{"compound": "Mg2GaTaN4", "space_group": "Pmn21", "method": "r2SCAN meta-GGA", "Ta a-axis RMS displacement at 298 K [angstrom]": 0.053, "rms displacement of Ta along the b axis at 298 K [angstrom]": 0.054, "root mean square atomic displacement (Ta, ∥ c, 298 K) [angstrom]": 0.062, "N a-axis RMS displacement at 298 K [angstrom]": 0.069, "rms displacement of N along the b axis at 298 K [angstrom]": 0.069, "root mean square atomic displacement (N, ∥ c, 298 K) [angstrom]": 0.075}